{"formula": "isolated Se⁰–Xe⁰ atom pair", "case": "lowest state found, impact parameter b = 0, vs. Ecm", "xc": "scalar-relativistic PBE0", "remark": "not checked against measurements", "closest-approach distance at 1 eV [Å]": 2.326, "closest-approach distance at 3 eV [Å]": 2.063, "closest-approach distance at 10 eV [Å]": 1.790, "closest-approach distance at 30 eV [Å]": 1.524, "closest-approach distance at 100 eV [Å]": 1.210, "closest-approach distance at 300 eV [Å]": 0.933}
{"formula": "gas-phase reaction Ta(OMe)5 + SiH4 → TaH(OMe)4 + SiH3(OMe)", "xc": "r2SCAN-D4//PBE0-D3(BJ)", "remark": "not checked against measurements; the saddle lies below the separated products", "single-step enthalpy of the transition state relative to separated reactants at 298 K [kJ/mol]": 25.9}
{"formula": "gas-phase reaction e + WHF2 → WF2 + H⁺ + 2e", "xc": "B2GP-PLYP-D3(BJ)//ωB97X-D3(BJ)", "remark": "not checked against measurements; a ground state's spin is unsure", "thermodynamic threshold (T = 0 K) [eV]": 16.01}
{"formula": "gas-phase reaction ScH3 + NH3 → ScH2(NH2) + H2", "xc": "ωB97M-V//PBE0-D3(BJ) in PySCF", "remark": "not checked against measurements; the reactants first form a complex; the barrier from the reactants' complex may be much higher", "single-step enthalpy of the transition state relative to separated reactants at 298 K [kJ/mol]": -70.1}
{"formula": "AlN(10-10) (clean surface)", "case": "surface Al atom (bonded to 3 N, and to N of the adsorbate; level with the adsorbate-free surface's top heavy atom; one of 3 alike) beside the adsorbed product of the step Hf(NMe2)4 → Hf(NMe2)3* + NMe2*, coverage = 1.08/nm2", "xc": "HSE06 ΔSCF on r2SCAN+rVV10 geometries", "remark": "its lab check passed, but had no case like this; its calibration, in a metal, may not carry over; the product may have lower forms", "EB(Al 2p3/2) (adsorbate-free surface E_vac = 0, calibrated to one experimental line) [eV]": 77.86}
{"formula": "gaseous WCl3", "xc": "r2SCAN-D4//PBE0-D3(BJ)", "E(BS doublet) − E(quartet) [kJ/mol]": 40.6}
{"formula": "CF4 on an unsupported h-BN monolayer", "case": "molecular adsorption, coverage 0.74 nm⁻²", "xc": "ωB97M-V//r2SCAN+rVV10", "remark": "not checked against measurements", "binding energy to the surface (negative if bound) [eV]": -0.21}
{"formula": "the reaction BBr3* → BBr2* + Br* on Mo(321)", "xc": "RPBE//rev-vdW-DF2", "remark": "no saddle, as the path falls straight to the products; a reactant or product has no intact minimum; further bonds break past the saddle", "top of the proposed energy profile, with the gas-phase reactant as the zero of energy [eV]": -1.69}
{"formula": "H/Ge(100)-(2×1) (1 H on each dimer atom)", "case": "ordered monolayer of the alkene C10H20 (Ge-H* + R-CH=CH2 → Ge-CH2CH2R*, R = octyl), 3.13 × 10¹⁴ molecules/cm², 1 per cell", "xc": "rev-vdW-DF2", "remark": "not checked against measurements", "ΔE_rxn per molecule (vs uncoated surface + gas, negative if favourable) [eV]": -1.97, "grafting energy per unit area from the vapour onto the ungrafted surface (negative = favourable) [eV/nm²]": -6.1}
{"formula": "monoclinic HfO2", "sg": "No. 14", "case": "interstitial B (B_i), net magnetization 0 μB (q = +3), 1 μB (q = +2), metastable geometry for q = +3", "xc": "r2SCAN meta-GGA", "remark": "one charge is never the lowest (negative U)", "mass-weighted lattice relaxation ΔQ between the +3 and +2 charge states [amu^½ Å]": 3.20, "max. atomic displacement, +3/+2 [Å]": 0.44}
{"formula": "gas-phase ion-pair formation e⁻ + Te(OH)(OMe) → Te(OH)⁻ + OCH3⁺ (rearranged) + e⁻", "xc": "CCSD(T)//ωB97X-D3(BJ)", "remark": "not checked against measurements", "thermodynamic threshold (T = 0 K) [eV]": 7.78}
{"formula": "m-ZrO2 (010) slab in vacuum (P21/c, 6 cation layers)", "case": "H2O adsorbed on both faces, 1 per 27 Å² on each", "xc": "r2SCAN+rVV10", "remark": "the same calculation in HSE06 missed its lab check; sensitive to the arrangement of H; the k-mesh can miss a band edge", "ionization energy (IE) from the bulk VBM to the higher of the two faces' vacuum levels [eV]": 7.10, "bulk-referenced ionization potential on the side with the lower vacuum level [eV]": 6.84}